YNi2P2 [P4/nmm], on the lattice of YIr2P2 | r2SCAN | average nearest-neighbor distance: 2.511 angstrom | first-shell ⟨d⟩ at the Ni site: 2.369 angstrom
VCoGe [I4mm, No. 107] | PBEsol+DMFT | largest paramagnetic-state d-shell local moment at long times: 0.207 μB | largest instantaneous d-electron local moment: 1.884 μB | quasi-particle mass in units of the bare band mass: 1.435